{"compound": "isolated O atom on free-standing pristine single-layer 1H-WSe2", "system": "at the landing position", "method": "r2SCAN+rVV10", "harmonic frequency of the adsorbate's highest mode (frozen substrate) [cm^-1]": 789, "2nd highest harmonic normal-mode frequency of the guest with all host atoms fixed [cm^-1]": 153, "fixed-sheet ν̃_harm of the 3rd highest guest mode [cm^-1]": 146}
{"compound": "lone F atom on a substrate-free monolayer of hexagonal BN with one vacant N site", "system": "at the top of the barrier to passing through, sides of the relaxed defect inequivalent, one called upper", "method": "r2SCAN+rVV10", "remark": "within the noise", "fixed-sheet ν̃_harm of the 3rd highest guest mode [cm^-1]": 91}
{"compound": "one H2O molecule on free-standing monolayer h-BN with a triangular 16-atom hole (ten B and six N) whose 12 rim atoms are replaced by O", "system": "at the top of the barrier to passing through, sides of the relaxed defect inequivalent, one called upper", "method": "r2SCAN+rVV10", "remark": "within the noise", "harmonic frequency of the guest's 8th highest mode (frozen sheet) [cm^-1]": 71, "imaginary vibrational frequency along the pathway with the membrane atoms frozen [cm^-1]": 42}
{"compound": "one Cl atom on free-standing monolayer h-BN with a single B vacancy whose 3 rim atoms are replaced by O", "system": "at the TS for diffusion through the layer", "method": "r2SCAN+rVV10", "remark": "bonds of the sheet break open", "harmonic frequency of the adsorbate's highest mode (frozen substrate) [cm^-1]": 500, "2nd highest harmonic normal-mode frequency of the guest with all host atoms fixed [cm^-1]": 359}
{"compound": "one F atom on free-standing graphene with a divacancy whose 4 rim atoms are replaced by N", "system": "where it lands", "method": "r2SCAN+rVV10", "harmonic frequency of the adsorbate's highest mode (frozen substrate) [cm^-1]": 525, "2nd highest harmonic normal-mode frequency of the guest with all host atoms fixed [cm^-1]": 259, "fixed-sheet ν̃_harm of the 3rd highest guest mode [cm^-1]": 239}
{"compound": "isolated P atom on free-standing pristine single-layer 1H-WS2", "system": "at the landing position", "method": "r2SCAN+rVV10", "harmonic frequency of the adsorbate's highest mode (frozen substrate) [cm^-1]": 373, "2nd highest harmonic normal-mode frequency of the guest with all host atoms fixed [cm^-1]": 105}